Formula & Symmetry & System & Theory & Result \\
\hline
rhombohedral Zn4In8Se15S & R3m & - & r²SCAN & shear modulus 26 GPa; Young's modulus 68 GPa \\
orthorhombic Li2Ba2CdTe3F2 & Imm2 & - & r²SCAN & volume 27 Å³/atom \\
tetragonal CoAl5 & I4/mcm & - & r2SCAN, from the Fermi surface & mean plasma frequency 2.64 eV \\
tetragonal Cs2La2ThTi2O10 & I4/mmm & - & r²SCAN & shear modulus 41 GPa; Young's modulus 102 GPa \\
hexagonal SrAg35 & P-6m2 & Sr in dilute solid solution & r²SCAN & heat of solution of the dopant 0.18 eV; heat of solution of the dopant at saturation 1.26 eV; change of volume by one atom of the dopant 17.7 Å³ \\
monoclinic lanthanum diselenide (LaSe2) & P21/c & - & r²SCAN & formation energy -2.0 eV/atom \\
cubic Ca3Pd12Ag & Im-3m & - & r²SCAN & volume 17 Å³/atom \\
ZnBe3Te4 & P3m1 & - & r2SCAN+rVV10 & volume 24 Å³/atom \\
tetragonal ZnGa2SiAs4 & I-42m & - & HSE & calculated least direct gap 1.62 eV; calculated band gap with spin-orbit coupling 1.53 eV; density 4.96 g/cm³; energy above competing phases 1 meV/atom \\
TmHfN2 & P63/mmc & - & r²SCAN & shear modulus 149 GPa; Young's modulus 367 GPa \\
cubic Sc2CoGa & Fm-3m & nonmagnetic calculation & r²SCAN & formation energy -0.4 eV/atom \\
hexagonal Be5CN2 & P63mc & - & r²SCAN & volume 7 Å³/atom \\
rhombohedral Li4IrPtGa2 & R3m & (01-15) surface & r²SCAN & surface energy 1.0 J/m2 \\
orthorhombic As3S4Cl & Pmn21 & germanium-for-arsenic substitution & derived from HSE06, and from the study of a defect (r2SCAN+rVV10, against HSE06's band edges) & distance of the dopant's acceptor level from the nearer band edge 1.51 eV \\
TaWTcC2N & P3m1 & - & r²SCAN & volume 10 Å³/atom \\
triclinic MgNiIn4Al4F30 & P-1 & - & HSE & calculated band gap 3.9 eV \\
sperrylite (platinum diarsenide) & - & - & r2SCAN+rVV10 & shear modulus 101 GPa; Young's modulus 251 GPa \\
tetragonal TiPtAl5 & P4/mmm & - & r²SCAN & magnetic moment 0.0 μB/atom \\
rhombohedral PbBiAlTiO6 & R3m & interstitial lithium atom & the study of a defect (r2SCAN, against HSE06's band edges, with one trapped carrier's self-interaction removed) & defect's formation energy in mid-gap, under the growth that favours it 1.36 eV; mid-gap cost of interstitial Li from its element -1.07 eV \\
Tc3N & P6322 & (11-21) surface & r²SCAN & adsorption energy of whole N2 in r2SCAN -0.97 eV \\
Ca10CoCr9O38(O2) & C2 & - & r2SCAN+U & largest atomic moment 2.63 μB; magnetisation 0.04 T; lead of parallel spins over the best other order 8 meV per magnetic atom \\
monoclinic Cu2WO4 & C2 & (100) surface & the study of adsorption in HSE06 (starting from r2SCAN's structures) & adsorption energy of CO by HSE06 -1.13 eV; adsorption energy of H2O by HSE06 -0.51 eV; adsorption energy of CO less that of H2O by HSE06 -0.62 eV \\
orthorhombic Ni3Ge2 & Cmcm & interstitial carbon atom & r²SCAN & binding energy of one added C atom -2.53 eV; volume that one added C atom takes up 10.0 Å³; change of the cell's net moment with one C atom added 0.00 μB \\
rhombohedral HfZrC & R3m & neutral carbon-site vacancy & r²SCAN & change of the net moment by a vacancy 0.00 μB \\